Simulation summary

| compound | symmetry | system | method | remark | result |
|---|---|---|---|---|---|
| CuAu-I ordered InGaAs2 | P-4m2 | Te on As's site next to a vacancy of As, In and Ga in alternate (001) planes (the real alloy is mostly random), charge +2 | r²SCAN | such values missed their lab check; one k-point can split like atoms by about 0.3 eV | ΔE_B(As 3d) w.r.t. perfect bulk (initial-state approx., 1 atom, 6.1 Å from defect center) 0.51 eV |
| cubic BAs | - | Si at the As position complexed with a B monovacancy (Si_As–V_B), defect charge of -2 | r²SCAN | such values missed their lab check; one k-point can split like atoms by about 0.3 eV | arsenic 3d initial-state core-level shift (CLS) in binding energy with respect to the pristine crystal, for the one atom with the lower value among 2 inequivalent types 2.5 Å from the center of the defect -1.93 eV; initial-state ΔE_B(As 3d) w.r.t. perfect crystal (avg. of 2 atoms at r = 2.5 Å from defect center, higher-valued of 2 site types at this r) -1.83 eV; initial-state As 3d core-level binding-energy shift relative to the perfect crystal, averaged over 2 atoms 3.5 Å from the defect center -0.75 eV; ΔE_B(As 3d) w.r.t. perfect bulk (initial-state approx., 1 atom, 3.6 Å from defect center) -0.75 eV; initial-state As 3d core-level binding-energy shift relative to the perfect crystal, averaged over 3 atoms 4.2 Å from the defect center -0.48 eV |